{"formula": "Sr3IrO6", "sg": "P21/c, #14", "xc": "HSE06", "computed least direct gap [eV]": 2.10}
{"formula": "BaNiIrP2", "sg": "I-4m2", "xc": "r2SCAN", "quadrupole coupling size (Ni) [MHz]": 12.8, "highest NQR line (Ni) [MHz]": 6.38, "field gradient Vzz (P) [×10²¹ V/m²]": -1.45, "field gradient's asymmetry (P)": 0.27}